With r²SCAN+rVV10, we obtain for CoCp(CO)2 adsorbed on fluorinated β-Ga2O3(010), with 2.9 terminal F and 8.7 bridging F per nm² (molecular adsorption, coverage 0.73 nm⁻²) (remark: the surface is metastable, as it has a lower form; a bond of the surface opens) a shortest bond from adsorbate Co to surface Ga of 2.46 Å, a largest change in Co–C bond distance upon adsorption of 0.046 Å, a largest adsorption-induced change in C-C bond length of 0.034 Å and a largest change in C–O bond distance upon adsorption of -0.014 Å.